DFT results

Task: estimate the HISS result for a sheet of Pt₃HfS₈ in #12 (layer count 1).
Answer: mean electron effective mass 0.33 m_e

Q: What does DFT (r2SCAN) give for Sb₂Ge₂O₇ in #12?
A: The mean electron effective mass is 0.44 m_e.

Q: What does DFT-PBEsol give for Zn4Sn3SiP8 in C2?
A: The mean electron effective mass is 0.31 m_e.

Q: What does PBEsol+D3 give for BiMg₄Li₄As₃ in #215?
A: The mean electron effective mass is 0.19 m_e.

Q: What does r2SCAN+D4 give for CdLiCsO₂ in #2?
A: The mean electron effective mass is 0.36 m_e.

Task: estimate the rev-vdW-DF2 result for PtPdSe₂O₆ in #2.
Answer: mean electron effective mass 1.46 m_e

Q: What does DFT (r2SCAN) give for Zn₃BeS₄ in #121?
A: The mean electron effective mass is 0.24 m_e.

Q: What does hybrid DFT (HSE06) give for Sr₂SbAsO₆ in #12?
A: The mean electron effective mass is 0.31 m_e.